Simulation summary

## amorphous InGaZnO4 (cooled at 3 K/ps), Ga atom (with a share of the trapped electrons; neighbours O at 1.89, 1.91 and 1.95 Å; nearest metal Ga at 2.57 Å; 1.49 Å from the defect) at an O vacancy (charge 0; the missing O was bonded to 1 In and 2 Ga; nearest metals Ga at 1.5 Å, Ga at 1.7 Å, In at 2.4 Å, In at 3.2 Å and Ga at 3.6 Å)
LAK on r²SCAN geometries results
remark: such values missed their lab check; a learned potential made the glass; the sign means little, as η is near 1
NQCC C_Q for Ga-71: -17.6 MHz
asymmetry parameter η of the electric field gradient tensor: 0.88